{"formula": "Bi3Ga3TeSe5", "sg": "Cm", "xc": "PBEsol", "formation enthalpy [eV/atom]": -0.31}
{"formula": "VPdGa2", "sg": "P4/mmm", "xc": "PBEsol", "DOS within ~0.2 eV of EF [states/eV per atom]": 0.577, "average vF [10⁵ m/s]": 3.610, "arithmetic mean of the Voigt and Reuss shear moduli [GPa]": 54.77, "E_Hill [GPa]": 148.0, "elastic stiffness c11 [GPa]": 273.7, "elastic stiffness c12 [GPa]": 70.94}
{"formula": "ordered SnS0.25Se1.75", "sg": "P3m1", "case": "lattice fixed to that of Pt4SSe7", "xc": "r²SCAN+D3(BJ)", "nearest-neighbor distance averaged over all atoms [angstrom]": 2.620, "avg. NN distance at the Sn site (6 neighbors) [angstrom]": 2.624}
{"formula": "CaCd2ZnSe4 (calcium cadmium zinc selenide)", "sg": "R3m", "xc": "HSE06", "computed electronic band gap [eV]": 1.78}
{"formula": "MgO2", "sg": "Pa-3", "case": "+1.5% uniaxial strain along [001]", "xc": "WC", "remark": "without LO-TO splitting", "highest optical phonon frequency at Γ [1/cm]": 887}
{"formula": "SnVS2Se2", "sg": "P-3m1", "xc": "r²SCAN+rVV10", "DOS within ~0.2 eV of EF [states/eV per atom]": 0.278, "spin polarization near the Fermi level [%]": 86.12, "maximum site-projected spin moment [μ_B]": 1.388}
{"formula": "intermetallic W2IrPt", "sg": "Pmmm", "xc": "WC", "DOS within ~0.2 eV of EF [states/eV per atom]": 0.576, "average vF [10⁵ m/s]": 4.715}
{"formula": "intermetallic MgTiCuZn", "sg": "F-43m", "case": "+1% biaxial strain parallel to (110)", "xc": "PBEsol", "DOS within ~0.2 eV of EF [states/eV per atom]": 0.537, "average vF [10⁵ m/s]": 4.099, "strain-induced change in total energy [meV per atom]": 2.054, "average of the two in-plane principal stresses (tension taken as positive) [GPa]": 2.148}
{"formula": "intermetallic Sr2MgBi2", "sg": "Cmc21", "xc": "PET-MAD-S 1.6 (machine-learned potential)", "formation enthalpy [eV/atom]": -0.98}
{"formula": "KLi2Sb (potassium lithium antimonide)", "sg": "R3m", "xc": "PBEsol", "remark": "without LO-TO splitting", "highest optical phonon frequency at Γ [1/cm]": 396}
{"formula": "scandium(III) telluride", "sg": "Immm", "xc": "PBEsol", "arithmetic mean of the Voigt and Reuss shear moduli [GPa]": 26.06, "E_Hill [GPa]": 62.52, "Poisson's ratio (Hill)": 0.200, "aggregate compressional wave velocity VP [km/s]": 3.569, "vt (polycrystal) [km/s]": 2.187, "elastic Debye temperature θD [K]": 234.4}
{"formula": "intermetallic Ni8LiCu3", "sg": "P-3m1", "xc": "mBEEF", "DOS within ~0.4 eV of EF [states/eV per atom]": 0.718, "spin polarization near the Fermi level [%]": -56.60, "maximum site-projected spin moment [μ_B]": 0.681}
{"formula": "Ir4Cu3", "sg": "R3", "case": "at 5 GPa", "xc": "HSE06", "DOS within ~0.2 eV of EF [states/eV per atom]": 0.659}
{"formula": "Zn2Cd2STeSe2", "sg": "Amm2", "xc": "PET-MAD-S 1.6 (machine-learned potential)", "vt (polycrystal) [km/s]": 1.962, "elastic Debye temperature θD [K]": 220.3}
{"formula": "Ti3Zn2Ge (titanium zinc germanide)", "sg": "P4/mmm", "xc": "PBEsol+SOC", "net magnetic moment μ [Bohr magnetons per atom]": 0.09}
{"formula": "orthorhombic Sb2Se3", "sg": "Pnma", "case": "-2% uniaxial strain along [001]", "xc": "HSE06+D3", "computed min. direct gap [eV]": 1.335, "strain-induced change in total energy [meV per atom]": 1.159, "axial stress under uniaxial loading (tensile positive) [GPa]": -0.665, "experiment": "unstrained Sb2Se3 (orthorhombic, Pnma): smallest direct gap = 1.17 eV (298 K)"}
{"formula": "MnAu4", "sg": "C2/m", "xc": "PBEsol", "remark": "not the ground state", "ρ [g/cm³]": 17.01, "nearest-neighbor distance averaged over all atoms [angstrom]": 2.812, "a [angstrom]": 9.124, "length of lattice vector b [angstrom]": 3.942, "lattice parameter c [angstrom]": 6.460, "conventional unit cell angle β [deg]": 134.9, "experiment": "MnAu4 (ordered tetragonal, I4/m): density = 16.7 g/cm³"}
{"formula": "intermetallic Nb2MoIr", "sg": "Fm-3m", "xc": "MS2", "formation enthalpy [eV/atom]": -0.27}
{"formula": "In2Ga3AsP4", "sg": "R3m", "xc": "AM05", "computed electronic band gap [eV]": 0.26}
{"formula": "HfNbF6 (hafnium niobium fluoride)", "sg": "Fm-3m", "xc": "vdW-DF3-opt2", "remark": "doubtful: a missing or small moment may come from starting with too little spin, or none", "formation enthalpy [eV/atom]": -3.02}
{"formula": "3R-niobium diselenide", "case": "+1% biaxial strain parallel to (0001)", "xc": "BEEF-vdW", "remark": "without LO-TO splitting", "highest optical phonon frequency at Γ [1/cm]": 266}
{"formula": "SnMoS4 (tin molybdenum sulfide)", "sg": "Pm", "xc": "HISS+SOC", "computed electronic band gap [eV]": 0.00}
{"formula": "Ca2ZnO2ClBr", "sg": "I4mm", "xc": "r2SCAN", "remark": "without LO-TO splitting", "highest optical phonon frequency at Γ [1/cm]": 600}
{"formula": "La4NiGa3", "sg": "Pmm2", "xc": "WC", "remark": "doubtful: it includes the strain energy of another functional's geometry", "formation enthalpy [eV/atom]": -0.47}